TASK predicts that nitrogen on the oxygen site near the interface of a-HfO2 on a-InGaZn4O7 (5.5 Å from interface 2 in a-HfO2, coordinated by 4 Hf) (remark: one site in one model; a metastable level in HSE06; includes a wider rearrangement of the stack; not converged with the cell's size; the same calculation in HSE06 missed its lab check) has a thermodynamic transition level ε(+4/+3) relative to the valence band maximum of amorphous InGaZn4O7 of 1.22 eV, a thermodynamic transition level ε(+3/+2) relative to the valence band maximum of amorphous InGaZn4O7 of 1.94 eV, a thermodynamic transition level ε(+2/+1) relative to the valence band maximum of amorphous InGaZn4O7 of 1.81 eV and a thermodynamic transition level ε(+1/0) relative to the valence band maximum of amorphous InGaZn4O7 of 1.28 eV.